PBEsol ΔSCF on r2SCAN+rVV10 geometries run on amorphous SiO2 after drying, with 1.4 free OH/nm² and exposed, strained Si centers, C atom (bonded to 3 H and C; 0.4 Å below the adsorbate-free surface's top heavy atom; one of 2 alike) of intact adsorbed AlEt3, at a coverage of 0.69/nm² (remark: its lab check passed, but had no case like this; one small patch, and a learned potential made the glass; the surface is metastable, as it has a lower form; at best metastable, as a reacted form is lower) finished: binding energy Eb of the carbon 1s level with respect to the vacuum level of the surface without adsorbates (calibrated to one measured line) = 289.54 eV
HSE06 ΔSCF on r2SCAN+rVV10 geometries run on hydroxylated monoclinic HfO2(-111), with 2.3 terminal OH and 2.3 bridging OH per nm², C atom (in C16H41HfN4; bonded to 2 H, N and C; C-N 1.48 Å, C-C 1.52 Å; one of 3 alike) of reacted Hf(NEt2)4 (turned into C16H41HfN4 (with H from the slab, on O)), coverage 0.57 per nm² (remark: its lab check passed, but had no case like this; other products may be lower) finished: binding energy Eb of the carbon 1s level with respect to the vacuum level of the surface without adsorbates (calibrated to one measured line) = 290.65 eV